Simulation summary

According to r²SCAN on PBEsol geometries, Ti60Al15N25 in amorphous form (melt-quenched) (remark: a learned potential made the glass) has a density of states at the Fermi level of 0.66 states/(eV atom).